Simulation summary

According to r²SCAN, fluorite-type LaH2 has a N(E) within ~0.2 eV of EF of 0.305 states/eV per atom, an average vF of 5.327 10⁵ m/s, a Hill shear modulus of 36.92 GPa, a polycrystalline Young's modulus (Hill) of 92.92 GPa, a C11 of 94.13 GPa and a C12 of 49.14 GPa.
According to LDA, MgSbF5 in P21/c (+0.8% biaxial strain in the (010) plane) has an atomic volume of 13 Å3/atom.
At the GGA-PBEsol level, an atomically thin sheet of GaTe (remark: without LO-TO splitting) shows a highest optical phonon frequency at Γ of 283 cm⁻¹.
At the RPBE level, a sheet of GaS (+0.5% uniaxial strain in its plane, at right angles to a shortest lattice vector) shows a strain-induced change in total energy of 0.167 meV per atom and a uniaxial stress (tension positive) of 0.358 N/m.
According to PET-OMat-S (machine-learned potential), AlIn2N2Sb in Pm, #6 (remark: without LO-TO splitting) has a highest optical phonon frequency at Γ of 772 cm⁻¹.
According to GGA-PBE, MoTiN2 in P-3m1, #164 (at 15 GPa) (remark: doubtful) has an average vF of 3.653 10⁵ m/s.
According to mBJ, NbTaLi2O6 in R3, #146 (+1.6% biaxial strain in the (0001) plane) (remark: doubtful) has a harmonic average of the effective mass of holes over crystal directions of 2.774 m_e.
According to r²SCAN, SnGe2Si3N8 in Pm, #6 (remark: without LO-TO splitting) has a highest optical phonon frequency at Γ of 1027 cm⁻¹.